Within r2SCANh, Fr2Ga2As2O [C2/m] is found to have a calculated E_g^dir of 1.750 eV.
In3VNi2Se6 [P-62m] was studied in MACE-MPA-0 (machine-learned potential), where its volume equals 22.3 A^3/atom.